Relaxed structures from a DFT study of Nb on Co's site at the prismatic ⟨a⟩ edge dislocation in Co (P63/mmc)

They can include metastable forms and reference structures, such as a clean host or a free molecule. Learned potentials proposed many of the starting structures, and made any amorphous part.

The defect in the dipole's cell (Co647Nb, net moment 1068.5 μB), relaxed in RPBE with the first 416 atoms held:
648
Lattice="34.2018 0 0 1.196 26.1624 0 0 0 8.156" pbc="T T T"
Co 30.947 1.248 0.001
Co 15.282 1.448 0.001
Co 33.582 1.363 0.001
Co 2.027 1.491 0.001
Co 4.681 1.609 0.001
Co 12.645 1.569 0.001
Co 7.336 1.68 0.001
Co 10.004 1.654 0.001
Co 29.584 3.343 0.001
Co 19.279 3.416 0.001
Co 32.184 3.433 0.001
Co 0.604 3.548 0.001
Co 16.681 3.523 0.001
Co 14.055 3.643 0.001
Co 3.256 3.677 0.001
Co 5.948 3.788 0.001
Co 8.689 3.794 0.001
Co 11.393 3.764 0.001
Co 20.625 5.539 0.001
Co 23.17 5.476 0.001
Co 25.712 5.454 0
Co 28.258 5.478 0
Co 30.814 5.542 0
Co 18.069 5.632 0.001
Co 33.387 5.639 0
Co 15.489 5.74 0.001
Co 1.791 5.756 0
Co 4.462 5.893 0
Co 12.86 5.859 0.001
Co 7.307 5.96 0.001
Co 10.089 5.976 0.001
Co 24.451 7.643 0
Co 26.961 7.641 0
Co 21.945 7.691 0.001
Co 29.471 7.686 0
Co 19.448 7.778 0.001
Co 31.973 7.774 0
Co 16.964 7.889 0.001
Co 34.456 7.896 0.001
Co 14.511 8.026 0.001
Co 2.693 8.055 0.001
Co 12.108 8.194 0.001
Co 5.075 8.252 0.001
Co 7.418 8.374 0.002
Co 9.756 8.363 0.001
Co 25.699 9.824 0
Co 28.177 9.848 0
Co 20.755 9.941 0.001
Co 23.222 9.857 0
Co 30.647 9.928 0
Co 33.101 10.05 0.001
Co 18.301 10.056 0.001
Co 1.332 10.203 0.001
Co 15.864 10.191 0.001
Co 13.442 10.341 0.001
Co 3.75 10.373 0.001
Co 6.172 10.517 0.001
Co 11.025 10.488 0.001
Co 8.597 10.565 0.001
Co 31.811 12.207 0.001
Co 17.148 12.363 0.001
Co 34.24 12.359 0.001
Co 2.466 12.515 0.001
Co 14.72 12.501 0.001
Co 4.905 12.645 0.001
Co 12.286 12.629 0.001
Co 7.365 12.718 0.001
Co 9.833 12.71 0.001
Co 32.974 14.515 0.001
Co 1.202 14.665 0.001
Co 3.648 14.791 0.001
Co 13.531 14.785 0.001
Co 6.114 14.875 0.001
Co 8.594 14.902 0.001
Co 11.071 14.87 0.001
Co 34.119 16.813 0.001
Co 2.369 16.935 0.001
Co 14.794 16.94 0.001
Co 4.845 17.024 0.001
Co 12.322 17.026 0.001
Co 7.337 17.072 0.001
Co 9.833 17.072 0.001
Co 1.031 19.062 0.001
Co 3.535 19.158 0.001
Co 6.054 19.223 0.001
Co 8.577 19.248 0.001
Co 11.097 19.229 0.001
Co 13.61 19.169 0.001
Co 2.163 21.256 0.001
Co 4.732 21.344 0.001
Co 7.291 21.399 0.001
Co 9.845 21.406 0.001
Co 12.396 21.365 0.001
Co 34.966 23.315 0.001
Co 3.377 23.429 0.001
Co 5.975 23.517 0.001
Co 11.141 23.542 0.001
Co 13.726 23.47 0.001
Co 8.561 23.56 0.001
Co 33.546 25.354 0.001
Co 1.986 25.481 0.001
Co 15.089 25.548 0.001
Co 4.62 25.599 0.001
Co 12.473 25.646 0.001
Co 7.243 25.683 0.001
Co 9.857 25.705 0.001
Co 32.291 0.679 2.04
Co 0.731 0.806 2.04
Co 3.376 0.924 2.04
Co 13.939 0.867 2.04
Co 6.025 1.021 2.04
Co 8.662 1.047 2.04
Co 11.309 0.97 2.04
Co 30.901 2.732 2.04
Co 17.96 2.802 2.04
Co 33.513 2.845 2.04
Co 15.352 2.922 2.04
Co 1.942 2.969 2.04
Co 12.724 3.042 2.04
Co 4.597 3.087 2.04
Co 10.064 3.137 2.04
Co 7.308 3.195 2.04
Co 21.884 4.802 2.04
Co 24.435 4.759 2.039
Co 26.988 4.764 2.04
Co 29.547 4.817 2.04
Co 19.329 4.884 2.04
Co 32.116 4.905 2.04
Co 0.498 5.011 2.04
Co 16.766 4.986 2.04
Co 3.113 5.12 2.04
Co 14.178 5.092 2.04
Co 5.794 5.2 2.04
Co 8.76 5.176 2.04
Co 11.54 5.184 2.04
Co 23.183 6.936 2.039
Co 25.704 6.915 2.039
Co 28.227 6.94 2.039
Co 20.671 6.998 2.04
Co 30.746 7.003 2.039
Co 18.172 7.089 2.04
Co 33.251 7.098 2.04
Co 1.523 7.213 2.04
Co 15.695 7.195 2.04
Co 3.937 7.349 2.04
Co 13.263 7.314 2.04
Co 10.896 7.438 2.04
Co 6.281 7.463 2.041
Co 8.582 7.479 2.041
Co 21.96 9.141 2.04
Co 24.448 9.093 2.039
Co 26.944 9.091 2.039
Co 29.437 9.137 2.039
Co 19.489 9.227 2.04
Co 31.914 9.225 2.04
Co 17.037 9.339 2.04
Co 34.367 9.346 2.04
Co 2.593 9.495 2.04
Co 14.605 9.47 2.04
Co 12.192 9.616 2.04
Co 5.001 9.655 2.04
Co 9.791 9.741 2.04
Co 7.399 9.761 2.041
Co 30.635 11.369 2.039
Co 18.31 11.501 2.04
Co 33.081 11.494 2.04
Co 1.31 11.644 2.04
Co 15.879 11.634 2.04
Co 3.734 11.798 2.04
Co 13.454 11.774 2.04
Co 6.161 11.919 2.04
Co 11.028 11.897 2.04
Co 8.596 11.958 2.04
Co 34.246 13.8 2.04
Co 14.705 13.942 2.04
Co 2.472 13.952 2.04
Co 4.911 14.076 2.04
Co 7.362 14.142 2.04
Co 9.819 14.136 2.04
Co 12.267 14.062 2.04
Co 1.183 16.109 2.04
Co 3.635 16.233 2.04
Co 13.528 16.227 2.04
Co 6.105 16.314 2.04
Co 8.584 16.34 2.04
Co 11.061 16.309 2.04
Co 2.308 18.386 2.04
Co 4.811 18.475 2.04
Co 7.321 18.523 2.04
Co 9.83 18.522 2.04
Co 12.336 18.475 2.04
Co 35.093 20.521 2.04
Co 3.465 20.619 2.04
Co 13.654 20.628 2.04
Co 6.022 20.685 2.04
Co 8.568 20.71 2.04
Co 11.11 20.689 2.04
Co 2.094 22.727 2.04
Co 4.695 22.818 2.04
Co 12.416 22.836 2.04
Co 7.276 22.873 2.04
Co 9.846 22.879 2.04
Co 34.897 24.797 2.04
Co 3.33 24.912 2.04
Co 5.953 25.005 2.04
Co 8.555 25.049 2.04
Co 11.148 25.03 2.04
Co 13.756 24.95 2.04
Co 30.947 1.248 4.079
Co 15.282 1.448 4.079
Co 33.582 1.363 4.079
Co 2.027 1.491 4.079
Co 4.681 1.609 4.079
Co 12.645 1.569 4.079
Co 7.336 1.68 4.079
Co 10.004 1.654 4.079
Co 29.584 3.343 4.079
Co 19.279 3.416 4.079
Co 32.184 3.433 4.079
Co 0.604 3.548 4.078
Co 16.681 3.523 4.079
Co 14.055 3.643 4.079
Co 3.256 3.677 4.079
Co 5.948 3.788 4.079
Co 8.689 3.794 4.079
Co 11.393 3.764 4.079
Co 20.625 5.539 4.079
Co 23.17 5.476 4.079
Co 25.712 5.454 4.078
Co 28.258 5.478 4.078
Co 30.814 5.542 4.078
Co 18.069 5.632 4.079
Co 33.387 5.639 4.078
Co 15.489 5.74 4.079
Co 1.791 5.756 4.078
Co 4.462 5.893 4.078
Co 12.86 5.859 4.079
Co 7.307 5.96 4.079
Co 10.089 5.976 4.079
Co 24.451 7.643 4.078
Co 26.961 7.641 4.078
Co 21.945 7.691 4.079
Co 29.471 7.686 4.078
Co 19.448 7.778 4.079
Co 31.973 7.774 4.078
Co 16.964 7.889 4.079
Co 34.456 7.897 4.079
Co 14.511 8.026 4.079
Co 2.693 8.055 4.079
Co 12.108 8.194 4.079
Co 5.075 8.252 4.079
Co 7.418 8.374 4.08
Co 9.756 8.363 4.079
Co 25.699 9.824 4.078
Co 28.177 9.848 4.078
Co 20.755 9.941 4.079
Co 23.222 9.857 4.078
Co 30.647 9.928 4.078
Co 33.101 10.05 4.079
Co 18.301 10.056 4.079
Co 1.332 10.203 4.079
Co 15.864 10.191 4.079
Co 13.442 10.341 4.079
Co 3.75 10.373 4.079
Co 6.172 10.517 4.079
Co 11.025 10.488 4.079
Co 8.597 10.565 4.079
Co 31.811 12.207 4.079
Co 17.148 12.363 4.079
Co 34.24 12.359 4.079
Co 2.466 12.515 4.079
Co 14.72 12.501 4.079
Co 4.905 12.645 4.079
Co 12.286 12.629 4.079
Co 7.365 12.718 4.079
Co 9.833 12.71 4.079
Co 32.974 14.515 4.079
Co 1.202 14.665 4.079
Co 3.648 14.791 4.079
Co 13.531 14.785 4.079
Co 6.114 14.875 4.079
Co 8.594 14.902 4.079
Co 11.071 14.87 4.079
Co 34.119 16.813 4.079
Co 2.369 16.935 4.079
Co 14.794 16.94 4.079
Co 4.845 17.024 4.079
Co 12.322 17.026 4.079
Co 7.337 17.072 4.079
Co 9.833 17.072 4.079
Co 1.031 19.062 4.079
Co 3.535 19.158 4.079
Co 6.054 19.223 4.079
Co 8.577 19.248 4.079
Co 11.097 19.229 4.079
Co 13.61 19.169 4.079
Co 2.163 21.256 4.079
Co 4.732 21.344 4.079
Co 7.291 21.399 4.079
Co 9.845 21.406 4.079
Co 12.396 21.365 4.079
Co 34.966 23.315 4.079
Co 3.377 23.429 4.079
Co 5.975 23.517 4.079
Co 11.141 23.542 4.079
Co 13.726 23.47 4.079
Co 8.561 23.56 4.079
Co 33.546 25.354 4.079
Co 1.986 25.481 4.079
Co 15.089 25.548 4.079
Co 4.62 25.599 4.079
Co 12.473 25.646 4.079
Co 7.243 25.683 4.079
Co 9.857 25.705 4.079
Co 32.291 0.679 6.118
Co 0.731 0.806 6.118
Co 3.376 0.924 6.118
Co 13.939 0.867 6.118
Co 6.025 1.021 6.118
Co 8.662 1.047 6.118
Co 11.309 0.97 6.118
Co 30.901 2.732 6.118
Co 17.96 2.802 6.118
Co 33.513 2.845 6.118
Co 15.352 2.922 6.118
Co 1.942 2.969 6.118
Co 12.724 3.042 6.118
Co 4.597 3.087 6.118
Co 10.064 3.137 6.118
Co 7.308 3.195 6.118
Co 21.884 4.802 6.118
Co 24.435 4.759 6.117
Co 26.988 4.764 6.118
Co 29.547 4.817 6.118
Co 19.329 4.884 6.118
Co 32.116 4.905 6.118
Co 0.498 5.011 6.118
Co 16.766 4.986 6.118
Co 3.113 5.12 6.118
Co 14.178 5.092 6.118
Co 5.794 5.2 6.118
Co 8.76 5.176 6.118
Co 11.54 5.184 6.118
Co 23.183 6.936 6.117
Co 25.704 6.915 6.117
Co 28.227 6.94 6.117
Co 20.671 6.998 6.118
Co 30.746 7.003 6.117
Co 18.172 7.089 6.118
Co 33.251 7.098 6.118
Co 1.523 7.213 6.118
Co 15.695 7.195 6.118
Co 3.937 7.349 6.118
Co 13.263 7.314 6.118
Co 10.896 7.438 6.118
Co 6.281 7.463 6.119
Co 8.582 7.479 6.119
Co 21.96 9.141 6.118
Co 24.448 9.093 6.117
Co 26.944 9.091 6.117
Co 29.437 9.137 6.117
Co 19.489 9.227 6.118
Co 31.914 9.225 6.118
Co 17.037 9.339 6.118
Co 34.367 9.346 6.118
Co 2.593 9.495 6.118
Co 14.605 9.47 6.118
Co 12.192 9.616 6.118
Co 5.001 9.655 6.118
Co 9.791 9.741 6.118
Co 7.399 9.761 6.119
Co 30.635 11.369 6.117
Co 18.31 11.501 6.118
Co 33.081 11.494 6.118
Co 1.31 11.644 6.118
Co 15.879 11.634 6.118
Co 3.734 11.798 6.118
Co 13.454 11.774 6.118
Co 6.161 11.919 6.118
Co 11.028 11.897 6.118
Co 8.596 11.958 6.118
Co 34.246 13.8 6.118
Co 14.705 13.942 6.118
Co 2.472 13.952 6.118
Co 4.911 14.076 6.118
Co 7.362 14.142 6.118
Co 9.819 14.136 6.118
Co 12.267 14.062 6.118
Co 1.183 16.109 6.118
Co 3.635 16.233 6.118
Co 13.528 16.227 6.118
Co 6.105 16.314 6.118
Co 8.584 16.34 6.118
Co 11.061 16.309 6.118
Co 2.308 18.386 6.118
Co 4.811 18.475 6.118
Co 7.321 18.523 6.118
Co 9.83 18.522 6.118
Co 12.336 18.475 6.118
Co 35.093 20.521 6.118
Co 3.465 20.619 6.118
Co 13.654 20.628 6.118
Co 6.022 20.685 6.118
Co 8.568 20.71 6.118
Co 11.11 20.689 6.118
Co 2.094 22.727 6.118
Co 4.695 22.818 6.118
Co 12.416 22.836 6.118
Co 7.276 22.873 6.118
Co 9.846 22.879 6.118
Co 34.897 24.797 6.118
Co 3.33 24.912 6.118
Co 5.953 25.005 6.118
Co 8.555 25.049 6.118
Co 11.148 25.03 6.118
Co 13.756 24.95 6.118
Co 23.134 1.113 0.001
Co 25.717 1.107 0.001
Co 20.545 1.19 0.001
Co 28.339 1.179 0.002
Co 17.917 1.322 0.002
Co 21.863 3.323 0.001
Co 24.427 3.281 0.001
Co 26.995 3.291 0.001
Co 24.465 12.025 0
Co 26.922 12.023 0
Co 22.015 12.097 0.001
Co 29.372 12.091 0
Co 19.577 12.22 0.001
Co 25.684 14.204 0
Co 23.25 14.255 0.002
Co 20.823 14.382 -0.001
Co 30.547 14.371 0
Co 18.4 14.528 0.001
Co 15.971 14.666 0.001
Co 24.473 16.407 0.001
Co 29.27 16.524 0.001
Co 19.663 16.689 0.002
Co 31.684 16.668 0.001
Co 17.237 16.826 0.001
Co 25.638 18.678 0.024
Co 27.958 18.707 0
Co 32.754 18.941 0.001
Co 18.563 18.972 0.001
Co 16.097 19.082 0.001
Co 22.642 20.942 0.024
Co 25.981 20.965 0.021
Co 28.604 20.973 0.002
Co 31.213 21.043 0.001
Co 20.067 21.072 0.001
Co 33.794 21.148 0.001
Co 17.498 21.186 0.001
Co 14.945 21.288 0.001
Co 21.545 23.114 0.005
Co 27.109 23.051 0.005
Co 29.744 23.108 0.003
Co 32.357 23.202 0.001
Co 18.916 23.251 0.003
Co 16.314 23.371 0.001
Co 23.02 25.121 0
Co 25.625 25.077 0
Co 28.307 25.186 0.003
Co 20.349 25.292 0.002
Co 30.928 25.26 0.002
Co 17.712 25.428 0.002
Co 23.335 18.705 0.052
Co 24.422 0.435 2.04
Co 21.822 0.48 2.04
Co 27.047 0.496 2.04
Co 19.198 0.611 2.04
Co 29.664 0.575 2.04
Co 16.57 0.745 2.04
Co 23.136 2.609 2.04
Co 25.711 2.599 2.04
Co 20.557 2.682 2.04
Co 28.303 2.656 2.04
Co 23.212 11.293 2.039
Co 25.69 11.262 2.039
Co 28.17 11.29 2.039
Co 20.751 11.377 2.04
Co 24.445 13.449 2.039
Co 26.915 13.449 2.039
Co 21.989 13.528 2.039
Co 29.372 13.523 2.039
Co 19.554 13.657 2.04
Co 31.812 13.651 2.04
Co 17.13 13.802 2.04
Co 25.662 15.597 2.039
Co 23.236 15.667 2.039
Co 28.094 15.659 2.039
Co 20.818 15.809 2.04
Co 30.517 15.801 2.039
Co 18.401 15.97 2.04
Co 32.943 15.958 2.04
Co 15.973 16.109 2.04
Co 24.479 17.803 2.039
Co 26.821 17.774 2.039
Co 22.112 17.928 2.039
Co 29.171 17.94 2.04
Co 19.731 18.133 2.04
Co 31.569 18.109 2.04
Co 17.296 18.275 2.04
Co 34.023 18.26 2.04
Co 14.825 18.389 2.04
Co 27.184 20.138 2.039
Co 21.374 20.27 2.039
Co 24.299 20.26 2.04
Co 29.89 20.271 2.04
Co 18.77 20.424 2.04
Co 32.517 20.395 2.04
Co 16.2 20.537 2.04
Co 22.891 22.384 2.04
Co 25.709 22.356 2.04
Co 28.404 22.38 2.04
Co 20.214 22.516 2.04
Co 31.057 22.486 2.04
Co 17.591 22.646 2.04
Co 33.684 22.612 2.04
Co 14.997 22.755 2.04
Co 24.31 24.445 2.04
Co 26.988 24.503 2.04
Co 21.644 24.582 2.04
Co 29.628 24.568 2.04
Co 18.997 24.72 2.04
Co 32.261 24.675 2.04
Co 16.371 24.846 2.04
Co 23.334 18.704 4.027
Co 23.134 1.113 4.079
Co 25.717 1.107 4.079
Co 20.545 1.19 4.079
Co 28.339 1.179 4.078
Co 17.917 1.322 4.078
Co 21.863 3.322 4.079
Co 24.427 3.281 4.078
Co 26.995 3.291 4.079
Co 24.465 12.026 4.078
Co 26.922 12.023 4.078
Co 22.015 12.097 4.078
Co 29.372 12.091 4.078
Co 19.577 12.22 4.079
Co 25.684 14.204 4.078
Co 23.249 14.255 4.076
Co 28.118 14.256 4.079
Co 20.823 14.382 4.08
Co 30.547 14.371 4.079
Co 18.4 14.528 4.079
Co 15.971 14.666 4.079
Co 24.473 16.408 4.077
Co 26.866 16.417 4.083
Co 22.073 16.534 4.087
Co 29.27 16.524 4.078
Co 19.663 16.689 4.077
Co 31.684 16.668 4.079
Co 17.237 16.826 4.079
Co 25.637 18.678 4.054
Co 27.958 18.708 4.079
Co 20.98 18.835 4.085
Co 30.324 18.82 4.081
Co 32.754 18.941 4.079
Co 18.562 18.972 4.079
Co 16.097 19.082 4.079
Co 22.641 20.943 4.055
Co 25.984 20.965 4.058
Co 28.604 20.973 4.078
Co 31.213 21.043 4.079
Co 20.067 21.072 4.079
Co 33.794 21.148 4.079
Co 17.498 21.186 4.08
Co 14.945 21.288 4.079
Co 24.306 22.832 4.101
Co 21.545 23.115 4.075
Co 27.11 23.051 4.075
Co 29.744 23.108 4.078
Co 32.357 23.202 4.079
Co 18.916 23.251 4.077
Co 16.314 23.371 4.079
Co 23.02 25.121 4.08
Co 25.625 25.077 4.079
Co 28.307 25.186 4.077
Co 20.349 25.292 4.078
Co 30.928 25.26 4.078
Co 17.712 25.429 4.079
Co 24.423 0.442 6.118
Co 21.822 0.485 6.118
Co 27.053 0.505 6.118
Co 19.194 0.617 6.118
Co 29.666 0.577 6.118
Co 16.569 0.747 6.118
Co 23.136 2.611 6.118
Co 25.711 2.602 6.118
Co 20.557 2.684 6.118
Co 28.305 2.659 6.118
Co 23.212 11.293 6.117
Co 25.691 11.262 6.117
Co 28.17 11.29 6.117
Co 20.75 11.377 6.118
Co 24.445 13.449 6.117
Co 26.916 13.449 6.117
Co 21.988 13.527 6.117
Co 29.372 13.525 6.117
Co 19.554 13.659 6.118
Co 31.811 13.651 6.118
Co 17.13 13.802 6.118
Co 25.664 15.593 6.117
Co 23.232 15.654 6.117
Co 28.093 15.667 6.117
Co 20.817 15.817 6.118
Co 30.515 15.802 6.118
Co 18.402 15.971 6.118
Co 32.942 15.959 6.118
Co 15.973 16.109 6.118
Co 24.462 17.768 6.117
Co 26.794 17.806 6.117
Co 29.161 17.941 6.118
Co 22.135 17.967 6.117
Co 19.736 18.133 6.118
Co 31.566 18.109 6.118
Co 17.297 18.275 6.118
Co 34.022 18.259 6.118
Co 14.825 18.389 6.118
Co 27.229 20.165 6.119
Co 21.353 20.297 6.117
Nb 24.313 20.279 6.116
Co 29.898 20.275 6.118
Co 18.765 20.425 6.118
Co 32.52 20.395 6.118
Co 16.197 20.536 6.118
Co 22.831 22.424 6.118
Co 25.784 22.402 6.118
Co 28.423 22.397 6.118
Co 20.199 22.531 6.118
Co 31.06 22.488 6.118
Co 17.589 22.648 6.118
Co 33.685 22.612 6.118
Co 14.997 22.755 6.118
Co 24.312 24.457 6.118
Co 27.01 24.528 6.118
Co 21.627 24.602 6.118
Co 29.636 24.575 6.118
Co 18.992 24.725 6.118
Co 32.263 24.676 6.118
Co 16.37 24.847 6.118
Co 22.073 16.534 8.148
Co 24.305 22.833 8.134
Co 28.118 14.256 8.155
Co 26.866 16.417 8.151
Co 20.98 18.835 8.151
Co 30.324 18.82 8.155
